Within PBEsol, CaPdSi (space group P2_1/c) is found to have a density of states within about 0.4 eV of the Fermi level of 0.396 states/eV per atom, a shear modulus (Hill average) of 37.13 GPa, a Young's modulus (Hill average) of 95.47 GPa, a Poisson's ratio (Hill average) of 0.285, a longitudinal speed of sound in a polycrystal of 4.936 km/s and a transverse speed of sound in a polycrystal of 2.705 km/s.
ZnSiPBi (space group Cc) was studied in HSE06, where its mean electron effective mass equals 0.37 m_e.
MgScNO (space group Pbcm) (at 1.5 GPa) was studied in HSE06, where its calculated band gap equals 2.72 eV.
Hf2CrMn (space group Fm-3m) (-3% uniaxial strain along [111], other dimensions held) was studied in PBEsol, where its density of states within about 0.2 eV of the Fermi level equals 1.139 states/eV per atom, its mean Fermi velocity equals 3.466 10⁵ m/s, its spin polarisation near the Fermi level equals -64.25 %, its largest spin moment on one atom equals 1.625 μB, its energy relative to the unstrained cell equals 11.38 meV/atom and its uniaxial stress, positive in tension equals -7.591 GPa.
Within PBEsol, Sc3Ga2Al3P8 (space group Cmm2) (-1.6% biaxial strain in the (001) plane) (remark: doubtful) is found to have a hole mass (harmonic mean over directions) of 1.103 m_e.
Within LDA, MnNiSi4 (space group P4/mmm) is found to have a density of states within about 0.2 eV of the Fermi level of 0.441 states/eV per atom.
Within r2SCAN, HfZr6In (space group Amm2) (+0.8% uniaxial strain along [001]) is found to have a longest distance from Zr to its first shell of neighbours of 3.346 Å and a mean transverse strain of -0.258 %.
Within DD-r2SCANH, Ba4Al6O12Te (space group I-43m) is found to have a calculated band gap of 4.88 eV.
Y2TiCoSi2 (space group P-4m2) was studied in PET-OMat-S (machine-learned potential), where its lowest optical phonon at the zone centre (negative if imaginary) equals 85.78 cm⁻¹.
MnSe (space group P6_3/mmc) was studied in TM (remark: not the ground state), where its calculated band gap equals 0.00 eV. In experiments on MnSe (NaCl type, Fm-3m), the band gap is 2.5 eV.
Within PBEsol, BaScGeF (space group P4/nmm) (on the lattice of BaScSiF) is found to have an elastic constant C44 of 22.64 GPa, a Poisson's ratio (Hill average) of 0.277, a longitudinal speed of sound in a polycrystal of 4.059 km/s, a transverse speed of sound in a polycrystal of 2.256 km/s and an elastic Debye temperature of 257.8 K.
Sc4InSnC2 (space group P-6m2) was studied in HSE06, where its density of states within about 0.2 eV of the Fermi level equals 0.201 states/eV per atom, its shear modulus (Hill average) equals 69.86 GPa, its Young's modulus (Hill average) equals 169.1 GPa, its elastic constant C11 equals 202.4 GPa, its elastic constant C12 equals 63.87 GPa and its elastic constant C13 equals 31.26 GPa.
Mn4FePtPd4 (space group P4mm) was studied in r2SCAN (remark: not the ground state), where its volume equals 14.8 Å³/atom.
Within r2SCAN, B2 CuZr is found to have a formation energy of -0.09 eV/atom.
Within MACE-MPA-0 (machine-learned potential), LaNiCd (space group P-62m) is found to have a shear modulus (Hill average) of 21.95 GPa, a Young's modulus (Hill average) of 58.48 GPa, an elastic constant C11 of 79.64 GPa, an elastic constant C12 of 42.25 GPa, an elastic constant C13 of 50.47 GPa and an elastic constant C33 of 77.63 GPa.
MnOs6Ga6 (space group Immm) was studied in PET-OMat-S (machine-learned potential) (remark: doubtful: it relaxed to a cell whose proportions differ from the given one's by over 8%), where its lowest optical phonon at the zone centre (negative if imaginary) equals -61.40 cm⁻¹.
Ta2Sn3S2Se8 (space group P3m1) was studied in r2SCAN, where its density of states within about 0.4 eV of the Fermi level equals 0.280 states/eV per atom.
Within PBEsol, HfNb3Mo2Ge4 (space group Amm2) is found to have a formation energy of -0.44 eV/atom.
V4N (space group Pm-3m) (-0.5% biaxial strain in the (110) plane) was studied in HSE06, where its calculated band gap equals 0.00 eV.
Within r2SCAN, CaGeTe2O8 (space group R-3m) is found to have a volume of 14.1 Å³/atom.
Within PBEsol, YNi2Mg3 (space group P6/mmm) is found to have a formation energy of -0.10 eV/atom.
rhombohedral KNbO3 (space group R3m) (-1% biaxial strain in the (10-10) plane) was studied in LDA, where its mean electronic relative permittivity equals 5.600 and its long-wavelength refractive index (mean over directions) equals 2.366. As measured, unstrained KNbO3 (Amm2) has an electronic permittivity of 4.69 and a refractive index of 2.3.
PtNi2Ga (space group I-4m2) was studied in r2SCAN, where its lattice constant a equals 3.757 Å, its lattice constant c equals 7.071 Å, its density equals 12.72 g/cm³, its mean distance to the nearest neighbour equals 2.579 Å, its shortest distance from Ga to its first shell of neighbours equals 2.579 Å and its longest distance from Ga to its first shell of neighbours equals 2.657 Å.
Within r2SCAN, ZrHf4Co (space group P4/mmm) is found to have a density of states within about 0.2 eV of the Fermi level of 1.036 states/eV per atom.